DFT results

Q: What does LDA give for the (100) surface plane of PbFCl-type BaFCl (6.6 Å thick film)?
A: The electron affinity is 1.50 eV.

Q: What does RPBE give for the (100) surface plane of CSi2 in #44 (6.4 Å thick film)?
A: The electron affinity is 4.72 eV.